optB88-vdW//rev-vdW-DF2 gives the reaction RuO2* → RuO* + O* on Ru(0001) precovered with 3.9 C per nm² (1.02 nm² cell) (remark: the same calculation in rev-vdW-DF2 missed its lab check on clean surfaces' barriers; the search may have missed a lower arrangement of the layer; the clean surface was searched harder than the layer) a transition-state energy relative to that on the clean surface, both referenced to the gas phase of 0.55 eV.
RPBE//rev-vdW-DF2 predicts that the reaction HI* + Cl* → HCl* + I* on Mo(110) precovered with 8.9 Cl per nm² (1.12 nm² cell) (remark: it binds differently on the clean surface) has a transition-state energy relative to that on the clean surface, both referenced to the gas phase of 3.07 eV.
RPBE//rev-vdW-DF2 predicts that the reaction Rh(acac)3* → Rh(acac)2* + acac* on Rh(111) precovered with 5.1 O per nm² (1.57 nm² cell, acac: acetylacetonate) (remark: DFT didn't follow the whole path; the clean surface's value is doubtful) has a transition-state energy relative to that on the clean surface, both referenced to the gas phase of 1.34 eV.